First-principles data

At the r2SCAN meta-GGA level, NbV4W5 [P4/mmm] shows an ε1 at 633 nm of -1.2 and an absorptive part ε2 of the complex permittivity for 633 nm light of 25.

According to r2SCAN meta-GGA, Sc4NiB14 [P4/mnc] has an ε1 at 633 nm of 1.5 and an absorptive part ε2 of the complex permittivity for 633 nm light of 15.

According to r2SCAN meta-GGA, W2Fe [I4/mcm] has an ε1 at 633 nm of 7.9 and an absorptive part ε2 of the complex permittivity for 633 nm light of 35.

According to r2SCAN meta-GGA, Ti4AlGe7 [I-4m2] has an ε1 at 633 nm of 12 and an absorptive part ε2 of the complex permittivity for 633 nm light of 28.